DFT results

Calculations on SrCaBi (space group P4/nmm) with r2SCAN+rVV10 yield a C11 of 58.0 GPa, a C12 of 19.4 GPa, a C13 of 14.7 GPa, a C33 of 75.5 GPa, a C44 of 20.5 GPa and a C66 of 32.4 GPa.

With r2SCAN+rVV10, we obtain for La6 P3 S1 Se2 (space group #12) a plasma energy ħω_p of 3.94 eV, a root mean square (RMS) electron velocity on the Fermi surface of 6.50 ×10⁵ m/s, a bulk resistivity × electron mean free path of 21.5 ×10⁻¹⁶ Ω m², a plasma frequency along the direction where it is lowest of 3.77 eV, a Drude plasma energy (maximum over directions) of 4.07 eV and a product of resistivity and electron mean free path along the most favourable axis of 20.6 ×10⁻¹⁶ Ω m².

Calculations on Ni6 Pd1 Rh1 (space group #123) with r²SCAN yield a volume per atom of 11.7 Å^3/atom.

With r2SCAN+U, we obtain for Ba3 Mn1 O8 Ti2 (space group #164) a n(O 2p) per atom summed over filled states of 5.1 and a centre of gravity of the occupied O 2p states with respect to the top of the valence band of -2.65 eV.